Computed values

crystal, system, theory, remark, nearest-neighbor Sc-Mo distance (shortest) [angstrom], net Bader charge of the Sc solute atom [e], extra boundary-normal displacement of the grains compared with the clean boundary (positive = expansion) [angstrom]
"Sc at the Σ3 (112)[1-10] twin (coherent, symmetric tilt) in bcc Mo", "substitutional at Mo site, 2.74 solute atoms/nm²", DFT (r2SCAN), the solute's site lies off the boundary plane, 2.80, 1.38, 0.06